Calculated properties

| Crystal | Case | Theory | Remark | BE of occupied level 1 (levels counted from the highest, degeneracies grouped) [eV] | BE of occupied level 2 (levels counted from the highest, degeneracies grouped) [eV] | BE of occupied level 3 (levels counted from the highest, degeneracies grouped) [eV] | BE of occupied level 4 (levels counted from the highest, degeneracies grouped) [eV] | BE of occupied level 5 (levels counted from the highest, degeneracies grouped) [eV] | BE of occupied level 6 (levels counted from the highest, degeneracies grouped) [eV] |
|---|---|---|---|---|---|---|---|---|---|
| gaseous Ru(C2H4)(CO)4 | name: tetracarbonyl(ethylene)ruthenium | G0W0@ωB97X-D3(BJ)//ωB97X-D3(BJ) | not checked against measurements | 8.2 | 8.6 | 9.9 | 10.7 | 12.9 | 14.1 |